| Formula | Space group | System | Method | Remark | Result |
|---|---|---|---|---|---|
| CaSb2F12 | C2 | neutral O at an interstitial site (O_i), 45-atom cell, μi = μi(pure element) | HSE06+D3(BJ) | doubtful: it includes the strain energy of another functional's geometry | defect formation energy 2.7 eV |
| Ba3V2O8 | R-3m | Na substituting for Ba (6-fold site), 1 in 6 | r2SCAN+rVV10 | - | total spin moment ms of the cell 1 Bohr magnetons; maximum local spin moment 0.254 Bohr magnetons |